Calculations on a neutral gallium vacancy defect in Cu1 Ga2 Mg6 in P-62m, #189 (27-atom cell, from the pure elements) with mBEEF (remark: doubtful: it includes the strain energy of another functional's geometry) yield a defect formation energy of 0.94 eV.

Calculations on a neutral In vacancy in Rh2NiInC in P4/mmm (30-atom cell) with DFT (r2SCAN) yield a density of states within about 0.4 eV of the Fermi level of 0.450 states/eV per atom.